BaBe3O4(10-11) slab (space group P-62c) by r2SCAN meta-GGA → surface formation energy 1.20 J m⁻²
Hf6N (space group R-3), (0001) surface by r2SCAN meta-GGA → surface formation energy 2.17 J m⁻²
C15 ScNi2(211) slab, spin-restricted by r2SCAN meta-GGA → surface formation energy 2.10 J m⁻²
NbOI3 (space group C2), (10-1) surface by r2SCAN+rVV10 → surface formation energy 0.16 J m⁻²